Calculated properties

Task: estimate the r²SCAN+rVV10 shifted to the HSE06 gap result for CsScV2S7 (C2).
Answer: RI (long-wavelength limit) 2.55, high-frequency dielectric constant ε_∞ 6.49, index of refraction at 589 nm 2.95, Δn (long-wavelength limit) 0.192, birefringence at a wavelength of 589 nm 0.408 and direct optical absorption onset E_onset at 1 μm⁻¹ 2.42 eV

Q: What does r²SCAN shifted to the HSE06 gap give for Ag3ZrF7 (Cm)?
A: The RI (long-wavelength limit) is 1.69, the high-frequency dielectric constant ε_∞ is 2.84, the index of refraction at 589 nm is 1.71, the Δn (long-wavelength limit) is 0.051, the birefringence at a wavelength of 589 nm is 0.061 and the Abbe no. is 34.

Q: What does r²SCAN+U shifted to the HSE06 gap give for Ba6La2Fe4O15 (Cc)?
A: The RI (long-wavelength limit) is 2.00, the high-frequency dielectric constant ε_∞ is 4.01, the index of refraction at 589 nm is 2.05, the Δn (long-wavelength limit) is 0.033, the birefringence at a wavelength of 589 nm is 0.038 and the Abbe no. is 27.

In the lab, Gd2Ti2O7 (Fd-3m) shows a refractive index of 2.34 (film, approximate).
Task: estimate the r²SCAN shifted to the HSE06 gap result for pyrochlore gadolinium titanate.
Answer: RI (long-wavelength limit) 2.22, high-frequency dielectric constant ε_∞ 4.93, index of refraction at 589 nm 2.29, Abbe no. 24, direct optical absorption onset E_onset at 1 μm⁻¹ 4.52 eV and calculated energy difference ΔE (absorption onset minus band gap) 0.10 eV

Q: What does r²SCAN+rVV10 shifted to the HSE06 gap give for Li2Ba4Cd3As6 (Cmcm)?
A: The RI (long-wavelength limit) is 3.17, the high-frequency dielectric constant ε_∞ is 10.0, the index of refraction at 589 nm is 3.61, the Δn (long-wavelength limit) is 0.145, the birefringence at a wavelength of 589 nm is 0.510 and the direct optical absorption onset E_onset at 1 μm⁻¹ is 1.25 eV.

Task: estimate the r²SCAN+U shifted to the HSE06 gap result for NiSnTaO6 (P42nm).
Answer: RI (long-wavelength limit) 2.61, high-frequency dielectric constant ε_∞ 6.82, index of refraction at 589 nm 2.45, Δn (long-wavelength limit) 0.430, birefringence at a wavelength of 589 nm 0.588 and direct optical absorption onset E_onset at 1 μm⁻¹ 1.72 eV

Task: estimate the r²SCAN+U shifted to the HSE06 gap result for Li4CoSnO6 (C2).
Answer: RI (long-wavelength limit) 2.14, high-frequency dielectric constant ε_∞ 4.57, index of refraction at 589 nm 2.26, Δn (long-wavelength limit) 0.109, birefringence at a wavelength of 589 nm 0.135 and Abbe no. 11

Task: estimate the r²SCAN+U shifted to the HSE06 gap result for CsMoF6 (Immm).
Answer: RI (long-wavelength limit) 1.39, high-frequency dielectric constant ε_∞ 1.92, index of refraction at 589 nm 1.40, Δn (long-wavelength limit) 0.009, birefringence at a wavelength of 589 nm 0.009 and direct optical absorption onset E_onset at 1 μm⁻¹ 5.78 eV